intermetallic CaMg3Zn8 [P3m1, trigonal] by r2SCAN → imaginary part of the interband dielectric function at 3 eV 11, imaginary part of the interband dielectric function at 5 eV 2.6
intermetallic Mg4NiIrIn2 [P-6m2, hexagonal] by r2SCAN → imaginary part of the interband dielectric function at 0.5 eV 45, imaginary part of the interband dielectric function at 0.75 eV 31, imaginary part of the interband dielectric function at 1 eV 18, imaginary part of the interband dielectric function at 1.25 eV 13, imaginary part of the interband dielectric function at 1.5 eV 19, imaginary part of the interband dielectric function at 2 eV 16
YbF2 [P42/mnm] by r2SCAN → imaginary part of the interband dielectric function at 3 eV 2.7, imaginary part of the interband dielectric function at 5 eV 0.31
Rh2BaB2N [I4/mmm, tetragonal] by r2SCAN → imaginary part of the interband dielectric function at 0.5 eV 7.4, imaginary part of the interband dielectric function at 0.75 eV 11, imaginary part of the interband dielectric function at 1 eV 12, imaginary part of the interband dielectric function at 1.25 eV 11, imaginary part of the interband dielectric function at 1.5 eV 12, imaginary part of the interband dielectric function at 2 eV 13